Calculated properties

Crystal & Symmetry & System & Theory & Result \\
\hline
ruthenium tetraboride (RuB₄) & Pnnm & [100] axis strained uniaxially by +1.2% & PBEsol & density of states within about 0.2 eV of the Fermi level 0.261 states/eV per atom \\
MnFeCo₂Ni₄ & Pmm2 & [001] axis strained uniaxially by +2.4% & PBEsol & lattice constant a 3.465 Å; lattice constant b 3.473 Å; lattice constant c 7.147 Å; density 8.945 g/cm³; mean distance to the nearest neighbour 2.452 Å; shortest distance from Fe to its first shell of neighbours 2.448 Å \\
LaBiAl₂O₆ & R32 & - & SCAN & computed band gap 2.90 eV \\
GaB₃N₂P₂ & Amm2 & - & PET-MAD-S 1.6 (machine-learned potential) & bulk modulus 170 GPa \\
Ga₃PAs₂ & Imm2 & - & r2SCAN & computed band gap 1.47 eV \\
Bi₂NClI₂ & P4̄m2 & - & PW91 & computed band gap 0.00 eV \\
In₄Al₂P₃Sb₂As & Cm & - & SCAN & computed smallest direct gap 0.527 eV \\
MgSn₂O₃ & - & two-dimensional crystal, uniaxially strained by +4% along a shortest lattice vector & PBE & electron effective mass 0.89 electron masses \\